When neutral H at an interstitial site in rhombohedral ZnPt3Ca2 (#166) (24-atom cell, from the pure elements) is calculated with optB88-vdW (remark: doubtful: it includes the strain energy of another functional's geometry), the formation energy is 0.3 eV.
We ran r²SCAN on a neutral Mo monovacancy (next to 4 Mo and 4 Nb) in orthorhombic Mo5Nb7 (#65) (24-atom cell) and found that its density of states within about 0.4 eV of the Fermi level is 0.919 states/eV per atom.
When LaPd4AlIn (I-4m2) is calculated with HSE06, the calculated band gap is 0.0 eV.
We ran HSE06 on the (010) face of orthorhombic CuPS (#62) (3.5 Å film) and found that its calculated band gap is 1.9 eV.